According to r²SCAN, ZnSnWO6 [P-31c] has a computed E_gap of 2.8 eV.
At the HSE06 level, the Ti₈Al (001) surface [I4/mmm, #139] (7.9 Å film) shows a computed E_gap of 0.0 eV.
According to MS2, ordered Mo₁.₅W₁.₅Si [R32, #155] has a computed E_gap of 0.0 eV.
According to HSE06, a (100) film of HfPd2Au6 (about 12 Å thick (on the ordered crystal's own axes), with Hg for the outermost Au) has a computed E_gap of 0.0 eV.
According to HSE12, the (101) surface of LaY5Al4 [P4/mmm] (10.5 Å film) has a computed E_gap of 0.0 eV.
According to DD-PBE0, YAM (Y₄Al₂O₉) has a computed E_gap of 6.9 eV.
According to PBEsol, MgGaAlO₄ [Imma, #74] has a computed E_gap of 3.9 eV.
At the LDA level, the BaZnTiSe₄ (100) surface [P4/nbm, #125] (12.2 Å film) shows a computed E_gap of 1.5 eV.
According to HISS, a (110)-oriented film of LaAgCu (about 8 Å thick (on the ordered crystal's own axes), with Sc for the outermost La) has a computed E_gap of 0.0 eV.
According to HSE06+D3(BJ), a sheet of NiSe2 [P-3m1] (1 layer) has a computed E_gap of 0.5 eV.
According to M06-SX, Sc₂PN [P4/mmm, #123] has a computed E_gap of 0.0 eV.
At the HSE06 level, Pt₂Te [P6₃/mmc, #194] shows a computed E_gap of 0.0 eV.
At the HSE06 level, the Rh₆Al₂B (111) surface [Fm3̄m, #225] (9.0 Å film) shows a computed E_gap of 0.0 eV.
At the v2-sregTM level, the (110) surface of Heusler Rh2CuSn [Fm-3m] (8.7 Å film) shows a computed E_gap of 0.0 eV.
According to r²SCAN, the CaRhSn₂ (001) surface [Cmcm, #63] (14.9 Å film) has a computed E_gap of 0.0 eV.
According to HSE06, a (110)-oriented film of La₃AuZn₂ (about 8 Å thick) has a computed E_gap of 0.0 eV.
According to HSE06, Hf3Pt2NiAl3 [P-62m] has a computed E_gap of 0.0 eV.
According to HSE06, CaHF [F-43m] has a computed E_gap of 6.2 eV.
At the r2SCAN+SOC level, the Mg₃Au₂Ag₂ (0001) surface [R3̄m, #166] (6.7 Å film) shows a computed E_gap of 0.0 eV.
According to HSE12, the Hf₂AlC MAX phase (112̄0) surface (4.9 Å film) has a computed E_gap of 0.0 eV.
According to HSEsol, a free-standing 2D crystal of AcFBrI [R3m, #160] (3 layers) has a computed E_gap of 4.3 eV.
At the r²SCAN level, the Co₂ZnAl₃ (110) surface [P4/mmm, #123] (8.1 Å film) shows a computed E_gap of 0.0 eV.
At the HSE12s level, the RaAg₂SnS₄ (010) surface [I222, #23] (14.5 Å film) shows a computed E_gap of 2.2 eV.
According to HSE06, the ZrRuIn (010) surface [Cmcm, #63] (11.8 Å film) has a computed E_gap of 0.0 eV.